At the DD-PBE0 + transition-state theory with r2SCAN prefactors level, hydrogen interstitial defect in amorphous In-Sn-Zn oxide of metal composition In:Sn:Zn = 4:1:1 (remark: a learned potential made the glass; the activation energy is too high, to judge by measurements on In-Ga-Zn oxides) shows a standard deviation over samples of the activation energy of the defect's diffusivity (charge +1, 100 to 400 °C) of 0.10 eV.
According to DD-PBE0 + transition-state theory with r2SCAN prefactors, interstitial H in amorphous In-Al-Zn oxide (In:Al:Zn = 3:1:2) (remark: a learned potential made the glass; the activation energy is too high, to judge by measurements on In-Ga-Zn oxides) has a standard deviation over samples of the activation energy of the defect's diffusivity (charge +1, 100 to 400 °C) of 0.18 eV.